Calculated properties

[r2SCAN meta-GGA] tetragonal NbGaSr₂O₆ (100) surface [I4/m], 2 O termination above Sr₂GaNbO₂: position of filled surface states above the valence band edge = 0.72 eV, half the trace of the surface stress tensor (tensile positive) = 0.2 N/m
[r2SCAN+rVV10] SnS2O6F2 [P21/c], (010) surface, ending in 2 O over S, OF and OF: position of filled surface states above the valence band edge = 0.40 eV, unoccupied surface-state position below the conduction band edge = 0.32 eV, half the trace of the surface stress tensor (tensile positive) = 0.2 N/m
[r2SCAN meta-GGA] monoclinic Sr₂BN₂I (001) surface [P2₁/m], N termination above B: position of filled surface states above the valence band edge = 0.21 eV, half the trace of the surface stress tensor (tensile positive) = -0.3 N/m
[r2SCAN meta-GGA] palmierite-type V₂Sr₃O₈ (01-15) surface, O termination above 2 O: position of filled surface states above the valence band edge = 0.12 eV, half the trace of the surface stress tensor (tensile positive) = 0.9 N/m
[r2SCAN meta-GGA] monoclinic LaTaO4 [P21/c], (012) surface, ending in O over 2 O: position of filled surface states above the valence band edge = 0.29 eV, half the trace of the surface stress tensor (tensile positive) = 1.8 N/m
[r2SCAN+rVV10] cubic TaCs₂Cl₆ (331) surface [Fm-3m], 2 Cl termination above CsCl: position of filled surface states above the valence band edge = 0.20 eV, half the trace of the surface stress tensor (tensile positive) = 0.2 N/m
[r2SCAN meta-GGA] alpha-AgGaO2 [R-3m], (01-12) surface, ending in O over AgGa: position of filled surface states above the valence band edge = 0.25 eV, half the trace of the surface stress tensor (tensile positive) = 1.3 N/m
[r2SCAN+U] orthorhombic PbCrO₄B (101) surface [Pnma], O termination above B, Pb, 2 O, Pb and O: position of filled surface states above the valence band edge = 0.57 eV, unoccupied surface-state position below the conduction band edge = 0.95 eV, half the trace of the surface stress tensor (tensile positive) = 0.6 N/m
[r2SCAN meta-GGA] β-CaP₂O₆ (011) surface, O termination above O (out of CaO), Ca, Ca (out of CaO), PO₃, 2 O, P and 3 O: position of filled surface states above the valence band edge = 1.42 eV, unoccupied surface-state position below the conduction band edge = 0.26 eV, half the trace of the surface stress tensor (tensile positive) = -0.3 N/m
[r2SCAN meta-GGA] tetragonal InPt₂Hf₂Sb (101) surface [I-42d], a half-occupied layer of Pt termination above HfSb: position of filled surface states above the valence band edge = 0.13 eV, unoccupied surface-state position below the conduction band edge = 0.54 eV, half the trace of the surface stress tensor (tensile positive) = 1.2 N/m
[r2SCAN+U] paraelectric hexagonal MnYO₃ (10-10) surface, MnO₂ termination above Y₂O₂: position of filled surface states above the valence band edge = 0.28 eV, unoccupied surface-state position below the conduction band edge = 0.10 eV, half the trace of the surface stress tensor (tensile positive) = 0.7 N/m
[r2SCAN meta-GGA] Y2CrO6 [C2/c], (001) surface, ending in YO over O: position of filled surface states above the valence band edge = 0.59 eV, half the trace of the surface stress tensor (tensile positive) = 0.4 N/m
[r2SCAN+rVV10] triclinic AlBi₂Se₂BrCl₄ (101) surface [P-1], a half-occupied layer of Br termination above Cl: position of filled surface states above the valence band edge = 0.40 eV, unoccupied surface-state position below the conduction band edge = 0.26 eV, half the trace of the surface stress tensor (tensile positive) = 0.1 N/m
[r2SCAN meta-GGA] gamma-MnS (21-30) surface [P6₃mc], MnS termination above MnS: position of filled surface states above the valence band edge = 0.27 eV, half the trace of the surface stress tensor (tensile positive) = 0.1 N/m
[r2SCAN meta-GGA] tetragonal Pt₂BaS₃ (100) surface [P4₁2₁2], Pt termination above S: position of filled surface states above the valence band edge = 0.15 eV, unoccupied surface-state position below the conduction band edge = 0.99 eV, half the trace of the surface stress tensor (tensile positive) = 0.0 N/m
[r2SCAN meta-GGA] triclinic MgS₂O₇ (101) surface [P-1], 2 O termination above SO₂: position of filled surface states above the valence band edge = 0.48 eV, half the trace of the surface stress tensor (tensile positive) = 0.6 N/m
[r2SCAN meta-GGA] orthorhombic VKO₃ (100) surface [Pbcm], O termination above O, V and O: position of filled surface states above the valence band edge = 0.83 eV, half the trace of the surface stress tensor (tensile positive) = 0.0 N/m
[r2SCAN+rVV10] orthorhombic Cs₃AsSe₄ (011) surface [Pnma], a half-occupied layer of Se termination above Se: position of filled surface states above the valence band edge = 0.27 eV, half the trace of the surface stress tensor (tensile positive) = 0.2 N/m
[r2SCAN meta-GGA] rutile MgF₂ (100) surface, F termination above Mg: position of filled surface states above the valence band edge = 0.47 eV, half the trace of the surface stress tensor (tensile positive) = 0.6 N/m
[r2SCAN meta-GGA] LiNbO3-type ZnTiO3 [R3c], (11-20) surface, ending in 2 O over O: position of filled surface states above the valence band edge = 0.32 eV, unoccupied surface-state position below the conduction band edge = 0.13 eV, half the trace of the surface stress tensor (tensile positive) = 0.8 N/m
[r2SCAN+rVV10] NaLa6OsI12 [R-3], (10-11) surface, ending in half a plane of Na over I: position of filled surface states above the valence band edge = 0.30 eV, unoccupied surface-state position below the conduction band edge = 0.18 eV, half the trace of the surface stress tensor (tensile positive) = -0.1 N/m
[r2SCAN meta-GGA] painite (CaAl₉ZrO₁₈B), (10-10) surface plane, 2 O termination above O and 3 O: position of filled surface states above the valence band edge = 1.50 eV, half the trace of the surface stress tensor (tensile positive) = 5.2 N/m
[r2SCAN meta-GGA] triclinic AuCuF₅ (010) surface [P-1], a half-occupied layer of Au termination above F: position of filled surface states above the valence band edge = 0.25 eV, half the trace of the surface stress tensor (tensile positive) = 0.6 N/m
[r2SCAN+rVV10] orthorhombic C₇H₆NNaO₃S₂ (012) surface [P2₁2₁2₁], O (out of NaHOS) termination above H, H, H, NaHS (out of NaHOS) and HO: position of filled surface states above the valence band edge = 0.28 eV, unoccupied surface-state position below the conduction band edge = 0.13 eV, half the trace of the surface stress tensor (tensile positive) = 0.0 N/m